Computed values

crystal  system  theory  remark  change in vacuum-level offset upon doping (face nearer the dopants minus far face) [eV]
free-standing (101) slab of tetragonal (P42/nmc) ZrO2 with 6 cation layers  indexed on a 3.6 × 3.6 × 5.2 Å cell, with 2 H2O taken up on each face, doped with 1 Ge for Zr per 45 Å² cell, dopants in the outermost cation layer  r²SCAN+rVV10  not checked against measurements; sensitive to the arrangement of H  0.34
free-standing (101) slab of tetragonal (P42/nmc) ZrO2 with 6 cation layers  indexed on a 3.6 × 3.6 × 5.2 Å cell, with 2 H2O taken up on each face, doped with 1 La for Zr and 1 interstitial H per 45 Å² cell, dopants in the second cation layer  LDA on r²SCAN+rVV10 geometries  not checked against measurements; sensitive to the arrangement of H  0.07
substrate-free HfO2 film 6 cation layers thick, cut parallel to the (-111) plane of the monoclinic P21/c crystal  2 H2O per face per 44 Å² cell, with 2 Y substituting Hf and 1 O vacancy in the same cell, dopants in the first cation layer  LDA on r²SCAN+rVV10 geometries  not checked against measurements; includes a lasting rearrangement of the host; sensitive to the arrangement of H  -0.36